Calculations on detachment of CH3NC(CH3)NCH2 from the Cu adatom of Cu(CH3NC(CH3)NCH2)* on Cu(111), with CH3NC(CH3)NCH2 remaining on the surface with rev-vdW-DF2 yield a d(Cu–N) at the transition state for the bond being cleaved of 2.57 Å, an imaginary frequency of the transition state (magnitude, rigid slab) of 61 cm^-1, a Bader charge on the adsorbate in the transition state (net) of -0.62 e and a ZPE correction to Ea,fwd of 0.00 eV.